Formula; Space group; Functional; Result
Rb2AuCd; R3m; r²SCAN+rVV10; "elongation of the equilibrium shape 1; flatness of the equilibrium shape 2.815; share of the equilibrium shape on its main form of face 55 %; mean surface energy of the equilibrium shape 0.19 J/m²; formation energy of a 5 nm particle -0.074 eV per atom"
CaFe2O4; Pnma; r²SCAN; "elongation of the equilibrium shape 1; flatness of the equilibrium shape 1.27; mean surface energy of the equilibrium shape 1.149 J/m²; formation energy of a 5 nm particle -2.043 eV per atom; sphericity of the equilibrium shape 0.93"